Simulation summary

- smithsonite (ZnCO$_3$) (R$\bar{3}$c, No. 167), ε$_{biax}$ = +3% in the (10$\bar{1}$0) plane, all other strains zero: mBJ hole effective mass (harmonic mean over directions) 1.998 m0
- MoSn$_2$ (P6$_2$22, No. 180), +1.6% equibiaxial strain in (0001): r2SCAN meta-GGA mean atomic volume 20 Å³ per atom